DFT results

| Formula | Space group | System | Functional | Remark | Result | experimental value |
|---|---|---|---|---|---|---|
| Al4Ag | R-3m, No. 166 | uniaxial [11-20] strain of +1% | r2SCAN | - | lowest zone-centre optic mode frequency (negative when imaginary) 74.96 cm⁻¹ | - |
| SnTiHf2C4 | P3m1, No. 156 | - | PBEsol | - | V/N 15 A^3/atom | - |
| PdTiBa2O6 | Fm-3m, No. 225 | - | PBEsol | without LO-TO splitting | highest phonon wavenumber at q = 0 (without LO–TO splitting) 720 cm⁻¹ | - |
| Heusler InPd2Mn | - | +1.5% (001) biaxial strain | PBEsol | - | V/N 16 A^3/atom | - |
| La3CdO | Pm-3m, No. 221 | uniaxial [110] strain of -1% | HSE12s | doubtful | DOS within ~0.2 eV of EF 0.567 states/eV per atom | - |
| Co2MnSn | Fm-3m | - | r²SCAN+SOC | - | DOS within ~0.2 eV of EF 0.436 states/eV per atom; largest local magnetic moment (spin contribution) 3.456 μB; largest single-atom μ_orb (magnitude) 0.028 μB | ordered moment = 4 μB (L2_1, for Mn) |
| Cd6SnS3Te4 | Cm, No. 8 | fixed SnGe6S3Te4 cell | PBEsol | - | DOS within ~0.4 eV of EF 0.171 states/eV per atom | - |
| GaCo4Nb | F-43m, No. 216 | - | PBEsol | - | lowest zone-centre optic mode frequency (negative when imaginary) -59.13 cm⁻¹ | - |
| InCuTi4N2 | P-6m2, No. 187 | - | HSE06 | - | DOS within ~0.2 eV of EF 0.386 states/eV per atom | - |
| MgCdO2 | I-42d | - | PBEsol | - | reciprocal of the direction-averaged inverse hole effective mass 0.813 m_e; isotropic shear modulus μ (Hill approximation) 29.85 GPa; aggregate Young's modulus Y (VRH) 82.22 GPa; total energy with respect to the R-3m structure 48.28 meV/atom; isotropic Poisson ratio (VRH) 0.377 | - |
| Ba3SSe2 | Immm, No. 71 | - | PBEsol+D3(BJ) | - | lowest zone-centre optic mode frequency (negative when imaginary) 72.74 cm⁻¹ | - |
| SnSi6C | P-42m, No. 111 | -2.4% (001) biaxial strain | HSE06 | - | theoretical Eg 0.0 eV | - |